Computed values

## N vacancy near the interface of Si₃N₄ on the polar faces of Al₀.₂₅Ga₀.₇₅N, interface 1, a-Si₃N₄ on the metal face of Al₀.₂₅Ga₀.₇₅N(0001), 5.5 Å into the Si₃N₄, site coordinated by 3 Si
DFT-HSE06 results
remark: one site in one model; a metastable level; the defect moves or rebonds away from this site; this method missed its lab check; includes rebonding
vertical level above valence band of Al0.25Ga0.75N (charge 0 to +1): 0.72 eV
relaxation energy after the vertical transition (charge 0 to +1): 2.49 eV
mass-weighted displacement ΔQ between the charge states (+1/0): 7.8 amu^½ Å

## N vacancy near the interface of SiO₂ on the polar faces of Al₀.₂₅Ga₀.₇₅N, 5.9 Å into the Al₀.₂₅Ga₀.₇₅N from interface 2 (N-face (0001̄) Al₀.₂₅Ga₀.₇₅N against SiO₂), site bonded to 2 Al + 2 Ga
DFT-HSE06 results
remark: one site in one model; a metastable level; not converged with the cell's size; an unsure charge correction; this method missed its lab check
vertical level above valence band of Al0.25Ga0.75N (charge +3 to +2): 2.16 eV
relaxation energy after the vertical transition (charge +3 to +2): 1.05 eV
vertical level above valence band of Al0.25Ga0.75N (charge +2 to +3): 0.09 eV
relaxation energy after the vertical transition (charge +2 to +3): 1.02 eV
mass-weighted displacement ΔQ between the charge states (+3/+2): 3.5 amu^½ Å